Computed values

Compound & Symmetry & Method & Difference between the lowest direct and fundamental band gaps (E_dir − E_g) in DD-r2SCANH [eV] \\
\hline
AsCd2P3Si2 & C2 & DD-r2SCANH with spin-orbit coupling & 0.00 \\
BaSi4O9 & P321 & DD-r2SCANH with spin-orbit coupling & 0.00 \\
Mg2S3Zn & Cc & DD-r2SCANH with spin-orbit coupling & 0.00 \\
calcite-type BInO3 & - & DD-r2SCANH with spin-orbit coupling & 0.50 \\
CdGe2P4Zn & I-4 & DD-r2SCANH with spin-orbit coupling & 0.11 \\
protoenstatite (MgO3Si) & - & DD-r2SCANH & 0.00 \\
Ga2GeO5 & Pnnm & DD-r2SCANH with spin-orbit coupling & 0.00 \\
C6Cs2IrLiN6 & Fm-3m & DD-r2SCANH with spin-orbit coupling & 0.39 \\
AsO2Tl & Pca2_1 & DD-r2SCANH with spin-orbit coupling & 0.25 \\
AsO5V & Cc & DD-r2SCANH with spin-orbit coupling & 0.00 \\
Cu2GaAlTe4 & I-4 & DD-r2SCANH with spin-orbit coupling & 0.14 \\
AlCuS4Zn2 & I-42m & DD-r2SCANH with spin-orbit coupling & 0.00 \\